r2SCAN run on Sc₂Ni₃Rh₃ (Pmmm) finished: DOS at the Fermi level = 0.78 per eV per atom
r2SCAN run on V₂MnFeIr₂Al₂ (P4̄m2) finished: DOS at the Fermi level = 0.23 per eV per atom